With r2SCAN+SOC, we obtain for BaAuSbSe3 (P2_1/m, no. 11) an average DOS within approximately ±0.4 eV of the Fermi level of 0.106 states/eV per atom.
Calculations on Sn_Sb (site 2 of 3) in La2AuSb4 (lanthanum gold antimonide) (P-4m2, no. 115) (x_Sn = 6.25%) with r2SCAN yield an average DOS within approximately ±0.4 eV of the Fermi level of 0.424 states/eV per atom.
Calculations on Hg_Zn (q = 0) (site 2 of 6) in HgZn3S4 (mercury zinc sulfide) (R3m, no. 160) (48-atom supercell, elemental reference states) with r2SCAN+SOC (remark: doubtful: it includes the strain energy of another functional's geometry) yield an energy of formation of 1.43 eV.
Calculations on a (100)-oriented surface of Mg5STe4 (I-4m2, no. 119) (9.0 Å thick film) with HSE06 (remark: doubtful: the cells may differ in a second way, such as a distortion that only some of them made, so their differences needn't come from the stated change) yield a calculated band gap of 3.22 eV.
Calculations on La6Pt4NiAuIn6 (P-62m, no. 189) with PET-OMat-S (machine-learned potential) yield a θD from elastic constants of 210.8 K.
Calculations on a (110)-oriented surface of Pd-Ni-Al compound PdNi2Al3 (P4/mmm, no. 123) (4.1 Å thick film) with r2SCAN yield a mean nearest-neighbour distance of 2.455 Å, a slab thickness d between the centres of the outermost atoms of 2.120 Å and a closest atom–atom distance of 2.420 Å.
With optPBE-vdW, we obtain for a neutral Ba interstitial in BaCu3S3 (R-3) (28-atom cell, from the pure elements) (remark: doubtful: it includes the strain energy of another functional's geometry) an energy of formation of -3.14 eV.
With PET-MAD-S 1.6 (machine-learned potential), we obtain for V_Sc (q = 0) in Sc-Ru-Ir compound Sc4RuIr3 (I4/mmm, no. 139) (32-atom supercell, elemental reference states) an energy of formation of 4.96 eV.